{"formula": "zinc-blende SiC", "case": "boron at the carbon position, 3C polytype, charge 0, spin 1/2, about C1 symmetry, nucleus: Si with 3 C at 1.88 to 1.91 Å and 1 B at 1.93 Å, 1.93 Å from the atom with the most spin", "xc": "PBEsol on HSE06 geometries", "integrated spin magnetization in the atom's Voronoi volume [electrons]": 0.016}
{"formula": "an O vacancy in amorphous In-Ga-Zn oxide (In:Ga:Zn = 4:2:3)", "case": "168-atom sample no. 3, Fermi level at the conduction band minimum, against ½O2", "xc": "DD-PBE0", "remark": "a learned potential made the glass; not checked against measurements; corrected for the glass's own relaxation", "formation energy of the most favorable site in the +2 charge state [eV]": 2.39}
{"formula": "fragmentation of an isolated Si(NH₂)₂ molecule into Si(NH₂)⁻ and NH₂ upon electron attachment", "xc": "CCSD(T)//ωB97X-D3(BJ)", "remark": "not checked against measurements; a ground state's spin is unsure", "thermochemical reaction threshold ΔE(0 K) [eV]": 4.22}
{"formula": "monoclinic Ga₂O₃", "case": "hydrogen at the oxygen position, O site (CN = 3, 2 tetrahedral Ga neighbors), Q = +1, w/o free-carrier scattering, defect conc. 1E20/cm3", "xc": "PBEsol (partly with r²SCAN force constants) + T-matrix and Boltzmann transport", "remark": "the same calculation in r2SCAN missed its lab check on dopants that give free carriers; the defect's scattering is probably a little low", "mean phonon relaxation rate due to defect scattering at 1.5 THz [ns⁻¹]": 0.99, "mean phonon relaxation rate due to defect scattering at 2 THz [ns⁻¹]": 3.4, "mean phonon relaxation rate due to defect scattering at 3 THz [ns⁻¹]": 53, "mean phonon relaxation rate due to defect scattering at 4 THz [ns⁻¹]": 42, "mean phonon relaxation rate due to defect scattering at 6 THz [ns⁻¹]": 64}
{"formula": "M-phase (P21/c) ZrO₂ (100) film with 6 layers of metal ions and vacuum on both sides", "case": "each surface carrying 1 added H₂O per 28 Å²", "xc": "r²SCAN+rVV10", "remark": "not checked against measurements", "mean d(M–OH) for surface OH bonded to 2 cations [angstrom]": 2.12, "average Bader charge of surface OH bonded to 2 cations [e]": -0.67}
{"formula": "fluorine-on-oxygen substitutional defect in amorphous indium-gallium-zinc oxide (In:Ga:Zn molar ratio of 3:1:1)", "case": "oxygen position formerly bound to zinc (1.92 Å) and indium (2.06, 2.08 Å), electron chemical potential at the CBM, atomic references ½F₂ and ½O₂", "xc": "HSE06 (relaxed in HSE06)", "remark": "a learned potential made the glass; not checked against measurements; one site in one model", "charged-state formation energy (q = +1) [eV]": -1.26}
{"formula": "HfCp(NMe2)3 adsorbed on W(110), with half a layer of O in threefold hollows (2×1)", "case": "coverage 0.88 per nm², reacted: split into HfC9H17N2 (on O and W) and C2H6N (on W), 1 Hf-N bond opened", "xc": "vdW-DF2", "remark": "not checked against measurements; the product may have another structure in this method; other products may be lower", "energy change on reactive adsorption of the gas-phase molecule (negative if exothermic) [eV]": -1.61}
{"formula": "amorphous InGaZnO₄ with 6.9 OH groups/nm²", "case": "Al atom (in C3H8AlO2; bonded to 2 O, and to 2 O of the surface) of the adsorbed product of the step O-AlMe(OiPr)* + H2O → O-Al(OH)(OiPr)* + CH4 (earlier: AlMe2(OiPr) monomer binds at O-H and loses Me as CH4), coverage = 0.86/nm2", "xc": "PBEsol ΔSCF on r²SCAN+rVV10 geometries", "remark": "its lab check passed, but had no case like this; one small patch, and a learned potential made the glass; the surface is metastable, as it has a lower form; its calibration, in a metal, may not carry over; the product may have lower forms", "Al 2p3/2 BE (vs. E_vac of the adsorbate-free surface, one-point calibration to experiment) [eV]": 78.43}
{"formula": "Mo(110) + 0.5 ML O (2×1, 3-fold hollow) + 10.7 Cl(ads) per nm²", "case": "periodic surface cell, 1.12 nm² in area", "xc": "r²SCAN+rVV10", "remark": "a rebuilt layer, which a real surface needn't reach; from a provisional projection", "mean ICOHP of the intact back bonds to Mo, O before the modification (surface Mo bonded to 1 Cl of the added atoms) [eV]": -2.33, "mean ICOHP of the intact back bonds to Mo, O after the modification (surface Mo bonded to 1 Cl of the added atoms) [eV]": -2.33}
{"formula": "the aqueous cleavage of the Sb-O bond of Sb(OH)2-OSb(OH)2 (a cluster model of the native oxide of a III-V compound of Sb) by HF2⁻", "case": "3 further explicit waters, etchant at 1 mol/L, an alternative to the lowest path found, associative path", "xc": "PBE0-D3(BJ)/SMD//B3LYP-D4", "remark": "this method missed its lab check; rough, as a constrained structure stands in for a saddle", "ΔG‡ at 25 °C (maximum rise in G from the reactants or any prior minimum) [kJ/mol]": 28.8}
{"formula": "baddeleyite-type HfO₂", "case": "boron interstitial defect, net magnetization 1 μB (q = +2), 0 μB (q = +1), metastable geometry for q = +1", "xc": "r²SCAN + one-dimensional multiphonon theory with HSE06 coupling", "remark": "one charge is never the lowest (negative U); other routes probably dominate; near or past the s-wave limit, so it only shows fast capture; such values missed their lab check badly, and real capture can be far faster", "direct multiphonon electron capture cross-section at 300 K, charge state +2 [cm²]": 5.4e-14}
{"formula": "2-atom Ir cluster on TiN(111) capped by 1 ML F occupying the N sites of the following layer", "case": "lowest-energy configuration found, surface reaction allowed", "xc": "r²SCAN+rVV10", "remark": "this method missed its lab check; it reacts with the surface, and a lower structure may well be missing; an idealized termination", "cluster binding energy per atom vs. separated adatoms on the surface (positive = bound) [eV]": 0.12, "energy per metal atom referenced to the bulk phase of the metal [eV]": 2.64, "mean adsorption energy per atom relative to free atoms (positive = exothermic) [eV]": 4.93}